At the r²SCAN level, VCu2Au3 [P4/mmm, tetragonal] shows a largest on-site spin moment (sphere-integrated) of 2.12 Bohr magnetons. According to r²SCAN, Mn6ZnP4 [P-6m2, hexagonal] has a largest on-site spin moment (sphere-integrated) of 3.18 Bohr magnetons. According to r²SCAN, Fr2KCrH6 [Fm-3m, cubic] has a largest on-site spin moment (sphere-integrated) of 2.22 Bohr magnetons. At the r²SCAN level, Cu3O2(AsO4) [Cmc21, orthorhombic] shows a largest on-site spin moment (sphere-integrated) of 0.66 Bohr magnetons, a splitting between spin-up and spin-down bands averaged over the top 1 eV of filled states of 0.027 eV, an avg. spin splitting (CBM to CBM + 1 eV) of 0.033 eV and an energy change from the most favourable altermagnetic order to the most favourable competing order of 0.6 meV per magnetic atom. At the r²SCAN level, YFe2SiC [Cmcm] shows a largest on-site spin moment (sphere-integrated) of 1.85 Bohr magnetons and an energy change from the most favourable altermagnetic order to the most favourable competing order of -123 meV per magnetic atom. According to r²SCAN, LaAlIrO6 [P-31c, trigonal] has a largest on-site spin moment (sphere-integrated) of 1.13 Bohr magnetons. At the r²SCAN level, FePd4Zn [P4/mmm, tetragonal] shows a largest on-site spin moment (sphere-integrated) of 3.43 Bohr magnetons. At the r²SCAN level, Mo2FePt [Pmmm, orthorhombic] shows a largest on-site spin moment (sphere-integrated) of 2.50 Bohr magnetons. At the r²SCAN+rVV10 level, Sc2VTe4 [Cm, monoclinic] shows a largest on-site spin moment (sphere-integrated) of 2.46 Bohr magnetons. According to r²SCAN, YIrO4 [P21/c] has a largest on-site spin moment (sphere-integrated) of 0.71 Bohr magnetons and an energy change from the most favourable altermagnetic order to the most favourable competing order of -67 meV per magnetic atom. According to r²SCAN, Cr3Mn3P2 [C2] has a largest on-site spin moment (sphere-integrated) of 3.24 Bohr magnetons and an energy change from the most favourable altermagnetic order to the most favourable competing order of -14 meV per magnetic atom. At the r²SCAN level, MoFeSi [Pnma, orthorhombic] shows a largest on-site spin moment (sphere-integrated) of 2.43 Bohr magnetons and an energy change from the most favourable altermagnetic order to the most favourable competing order of -3.0 meV per magnetic atom.